DFT results

* bare Rh(111) surface, Cl atom (in ClGa; bonded to Ga) of reacted GaCl3 (split into ClGa (on Rh) and 2 × Cl (on Rh)), adsorption density 1.01 nm⁻²: r2SCAN on r2SCAN+rVV10 geometries (remark: other products may be lower; a charge-transfer final state, so the main line may lie higher) final-state partial charge on Cl from Bader analysis, including the charge of the core hole 0.06 e, Bader electron gain ΔN of the adsorbate in response to core ionization (overestimates the transferred charge) 0.81